Simulation summary

compound  symmetry  system  functional  remark  substitution energy [eV]
15R-CSi  R3m  substitutional phosphorus impurity at the carbon site (PC) (site 1 of 5), 1 out of 20  DFT (PBE)  doubtful: it includes the strain energy of another functional's geometry  2.56
Pt2S3Te  P3m1  Cl substituting for S (site 2 of 3), 1 in 12  MS2  doubtful: it includes the strain energy of another functional's geometry  0.01
AsIn4N3  P-43m  substitutional tin impurity at the nitrogen site (SnN), 1 out of 12  DFT (PBE)  -  0.50
C3Hf2W2  R-3m  substitutional nitrogen impurity at the carbon site (NC) (next to 3 Hf and 3 W), 1 out of 12  r2SCAN+SOC  doubtful: it includes the strain energy of another functional's geometry  -0.89
SnPtSe4  P-3m1  Bi substituting for Se (next to 3 Sn), 1 in 16  rSCAN  doubtful: it includes the strain energy of another functional's geometry  1.67
MnS  R-3m  substitutional copper impurity at the manganese site (CuMn), 1 out of 14  DFT-LDA  doubtful: it includes the strain energy of another functional's geometry  0.35
CdO3Zn2  P3m1  substitutional lanthanum impurity at the cadmium site (LaCd), 1 out of 4  MACE-MPA-0 (machine-learned potential)  -  -4.28
AsCuMg  P4/nmm  substitutional carbon impurity at the arsenic site (CAs), 1 out of 8  PET-MAD-S 1.6 (machine-learned potential)  -  3.30
BiGaIn2P2  P3m1  substitutional silicon impurity at the bismuth site (SiBi), 1 out of 4  PET-OMat-S (machine-learned potential)  -  0.15
Al4P3As  R3m  Ga substituting for Al (site 3 of 4), 1 in 16  PBE+D3(BJ)  doubtful: it includes the strain energy of another functional's geometry  0.37
MoZn7  Fm-3m  Al substituting for Zn (next to 12 Zn), 1 in 28  DFT (PBE)  doubtful: it includes the strain energy of another functional's geometry  0.09
rhombohedral BaO3Ti  -  substitutional lanthanum impurity at the barium site (LaBa), doped at 1 in 7, biaxially strained by -1.6% in the (0001) plane  PET-MAD-S 1.6 (machine-learned potential)  -  -1.20
Cd2SeTe2Zn  P3m1  substitutional nitrogen impurity at the selenium site (NSe), 1 out of 4  PET-OMat-S (machine-learned potential)  -  3.22
ordered Ga0.875Al0.125N  Cm  substitutional phosphorus impurity at the nitrogen site (PN) (site 2 of 6), 1 out of 24  r2SCAN+D3(BJ)  doubtful: it includes the strain energy of another functional's geometry  2.50
MoSe4Te4W3  Pm  substitutional antimony impurity at the tungsten site (SbW) (next to 4 Se, 2 Te and 2 W), 1 out of 6  SevenNet-0 (machine-learned potential)  doubtful: it includes the strain energy of another functional's geometry  1.39
cubic BaSnO3  Pm-3m  In substituting for Sn, 1 in 8  DFT (PBE)  doubtful: it includes the strain energy of another functional's geometry  1.15
BPS4  I-4  substitutional germanium impurity at the boron site (GeB), 1 out of 5  PBEsol+D3(BJ)  doubtful: it includes the strain energy of another functional's geometry  1.81
Ge5Si  Cm  substitutional antimony impurity at the germanium site (SbGe) (next to 2 Ge and 2 Si), doped at 1 in 25, biaxially strained by +1% in the (001) plane  DFT (PBE)  doubtful: it includes the strain energy of another functional's geometry  0.90
As8B5Sc3  Pm  substitutional selenium impurity at the arsenic site (SeAs) (site 8 of 8), 1 out of 16  r2SCAN meta-GGA  doubtful: it includes the strain energy of another functional's geometry  -0.66
GeO8SiZr2  I-4  substitutional bismuth impurity at the zirconium site (BiZr) (site 1 of 2), 1 out of 4  r2SCAN meta-GGA  doubtful: it includes the strain energy of another functional's geometry  8.89
MgCdZnO3  P21/m  Au substituting for Cd, 1 in 4  r2SCAN meta-GGA  doubtful  3.53
Bi4Sb2Te9  -  Pb substituting for Sb in a sheet, 1 in 4  DFT-LDA  doubtful: it includes the strain energy of another functional's geometry  -0.02
BBaCuLaO5  P4bm  substitutional indium impurity at the copper site (InCu), 1 out of 4  DFT (PBE)  doubtful: it includes the strain energy of another functional's geometry  -1.01
InGa2N3  P3m1  Cd substituting for In (site 1 of 2), 1 in 6  PBEsol+D3  doubtful: it includes the strain energy of another functional's geometry  1.97
stishovite (SiO2)  P42/mnm  Ge substituting for Si, 1 in 8  r2SCAN+D3(BJ)  doubtful: it includes the strain energy of another functional's geometry  3.55
ordered Hf0.25Ti0.75N  R-3m  substitutional tin impurity at the titanium site (SnTi) (site 2 of 2), 1 out of 12  DFT-LDA  doubtful: it includes the strain energy of another functional's geometry  7.55
FKNb4O5  P4/mmm  substitutional boron impurity at the oxygen site (BO) (4-fold site), 1 out of 15  DFT (PBEsol)  -  7.45
CaPbS2  R-3m  substitutional scandium impurity at the calcium site (ScCa), 1 out of 7  DFT (PBEsol)  -  1.12
ordered Zn0.75Cd0.25Se  P-43m  substitutional magnesium impurity at the cadmium site (MgCd), 1 out of 4  DFT (PBEsol)  doubtful: it includes the strain energy of another functional's geometry  -1.19
ordered Mg0.5Zn0.5O  P3m1  substitutional iron impurity at the zinc site (FeZn) (site 3 of 3), 1 out of 9  DFT (PBEsol)  doubtful  1.47
beta-Cl2Mg  -  substitutional sulfur impurity at the chlorine site (SCl), doped at 1 in 36, biaxially strained by +1% in the (0001) plane  PBEsol+D3(BJ)  doubtful: it includes the strain energy of another functional's geometry  3.06
wurtzite Si0.5Ge0.5  P6_3mc  substitutional antimony impurity at the germanium site (SbGe), 1 out of 18  DFT-LDA  doubtful: it includes the strain energy of another functional's geometry  1.08